Simulation summary

Within r2SCAN meta-GGA, monoclinic NbTaO5 (Cc) is found to have a mean electron effective mass of 1.10 electron masses. Within r²SCAN+rVV10, triclinic C17H11NO4 (P-1) is found to have a mean electron effective mass of 22.00 electron masses. Within r²SCAN+rVV10, C6H8N2O (P21/c) is found to have a mean electron effective mass of 3.80 electron masses. Within r²SCAN+rVV10, triclinic C13H14N2O3 (P-1) is found to have a mean electron effective mass of 15.00 electron masses.